Computed values

According to DFT (r2SCAN), Sc on Ga's site in zinc-blende GaAs (F-43m) (neutral) has a displacement of Sc from the lattice site of 0.00 Å.